Simulation summary

According to SevenNet-0 (machine-learned potential), Mg3S2Se (Immm) has a formation energy of -1.34 eV/atom.

According to DFT-r2SCAN, Hg4BeS4Te (Imm2) has a formation energy of -0.32 eV/atom.

At the mBEEF level, Ta3Nb2 (I4/mmm) shows a formation energy of 0.00 eV/atom.

According to GAM, Ti3Pt4 (I4/mmm) has a formation energy of -0.62 eV/atom.

According to DFT-r2SCAN, double perovskite MgLa2GeO6 (+2% uniaxial strain parallel to [11-20]) has a static dielectric constant of 26.0.

At the DFT-HSE06 level, TiNbAl4 (F-43m) (remark: doubtful: it includes the strain energy of another functional's geometry) shows a formation energy of -0.37 eV/atom.

According to r²SCAN+rVV10, TiSTe (P-3m1) has a density of states within about 0.2 eV of the Fermi level of 0.459 states/eV per atom.

At the PET-MAD-S 1.6 (machine-learned potential) level, Ga4GeSb2Te (I-42m) shows a shear modulus (Hill average) of 29.23 GPa, a Young's modulus (Hill average) of 73.41 GPa, an elastic constant C11 of 75.66 GPa, an elastic constant C12 of 36.69 GPa, an elastic constant C13 of 36.87 GPa and an elastic constant C33 of 78.36 GPa.

According to LAK, Ta2WTiC4 (Cmmm) (remark: doubtful: it includes the strain energy of another functional's geometry) has a formation energy of -0.55 eV/atom.

At the DFT-r2SCAN level, CdZn5O6 (P31m) shows a calculated band gap of 0.91 eV.

At the DFT-PBEsol level, Al2AsSb (Pmn21) shows a bulk modulus of 62 GPa.

At the DFT-PBEsol level, Ca6Al2C (C2/m) shows a lowest optical phonon at the zone centre (negative if imaginary) of -26.77 cm⁻¹.

According to DFT-PBEsol, fluorite-type chromium dioxide has a magnetic moment of 0.67 μB/atom. Measurements on CrO2 (rutile, P42/mnm) find a saturation moment per atom of 0.69 μB.

At the MACE-MPA-0 (machine-learned potential) level, NiAu2Cu (Pmmm) shows a formation energy of 0.02 eV/atom.

At the DFT-PBEsol level, Sc2Se3 (scandium(III) selenide) (R-3c) shows a hole mass (harmonic mean over directions) of 0.272 m_e, a shear modulus (Hill average) of 29.61 GPa, a Young's modulus (Hill average) of 78.01 GPa, an elastic constant C11 of 102.5 GPa and an elastic constant C12 of 52.01 GPa.

According to DFT-r2SCAN, Cr2In (I4/mmm) has a density of 8.434 g/cm³, a mean distance to the nearest neighbour of 2.528 Å, a lattice constant a of 3.021 Å, a lattice constant c of 9.441 Å and a mean distance from the Cr site to its 4 nearest neighbours of 2.386 Å.

At the AM05 level, K2MgSiS4 (I-42m) shows a hole mass (harmonic mean over directions) of 1.400 m_e.

At the PET-OMat-S (machine-learned potential) level, Ca6Mg2Cu3Ag (I4mm) shows a volume of 25.9 Å³/atom.

According to DFT-PBEsol, SrTiNiAs2 (I-4m2) has a lowest optical phonon at the zone centre (negative if imaginary) of 94.29 cm⁻¹.

According to DFT-PBEsol, Nb3Mo5 (P-4m2) has a volume of 16.0 Å³/atom.

At the HSE12 level, AgCuAl (P-3m1) shows a density of states within about 0.2 eV of the Fermi level of 0.159 states/eV per atom.

At the rMS-RPBEl level, K2CdGeTe4 (I-4) shows a calculated band gap of 1.51 eV.

According to DFT-r2SCAN, Nb3Ru (Fm-3m) has a resistivity at 300 K of 9.6 μΩ cm.

According to r²SCAN+rVV10, AgHg2AlO4 (I-42m) has a volume of 14.8 Å³/atom.